Computed values

Calculations on amorphous As23Ge27S6Se44 with r2SCAN with HSE06's shift (remark: a learned potential made the glass) yield a refractive index at 1550 nm of 2.857.
Calculations on amorphous Ge10Sb46Te44 with r2SCAN with HSE06's shift (remark: a learned potential made the glass) yield a refractive index at 1550 nm of 5.489.
With r2SCAN with HSE06's shift, we obtain for amorphous Ge31Sb37Se32 (remark: a learned potential made the glass) a refractive index at 1550 nm of 4.798.
Calculations on amorphous As10Ge9Se81 with r2SCAN with HSE06's shift (remark: a learned potential made the glass) yield a refractive index at 1550 nm of 2.644.
Calculations on amorphous Ge24Sb25Te51 with r2SCAN with HSE06's shift (remark: a learned potential made the glass) yield a refractive index at 1550 nm of 4.968.
With r2SCAN with HSE06's shift, we obtain for amorphous Ga8Sb48Te44 (remark: a learned potential made the glass) a refractive index at 1550 nm of 5.267.
Calculations on amorphous S6Sb43Se51 with r2SCAN with HSE06's shift (remark: a learned potential made the glass) yield a refractive index at 1550 nm of 3.466.
Calculations on amorphous As31Se19Te50 with r2SCAN with HSE06's shift (remark: a learned potential made the glass) yield a refractive index at 1550 nm of 4.123.
With r2SCAN with HSE06's shift, we obtain for amorphous Ge18S56Sb26 (remark: a learned potential made the glass) a refractive index at 1550 nm of 2.732.
Calculations on amorphous Ga28Ge22Se35Te15 with r2SCAN with HSE06's shift (remark: a learned potential made the glass) yield a refractive index at 1550 nm of 3.379.
With r2SCAN with HSE06's shift, we obtain for amorphous As42Se58 (remark: a learned potential made the glass) a refractive index at 1550 nm of 2.842.
Calculations on amorphous Ge24Sb35Se41 with r2SCAN with HSE06's shift (remark: a learned potential made the glass) yield a refractive index at 1550 nm of 4.226.
Calculations on amorphous Si21In5Te52Se22 with r2SCAN with HSE06's shift (remark: a learned potential made the glass) yield a refractive index at 1550 nm of 2.943.
Calculations on amorphous Ge22S65Se13 with r2SCAN with HSE06's shift (remark: a learned potential made the glass) yield a refractive index at 1550 nm of 2.102.
With r2SCAN with HSE06's shift, we obtain for amorphous Ge8In20Sb32Te40 (remark: a learned potential made the glass) a refractive index at 1550 nm of 5.253.
Calculations on amorphous As8Se92 with r2SCAN with HSE06's shift (remark: a learned potential made the glass) yield a refractive index at 1550 nm of 2.651.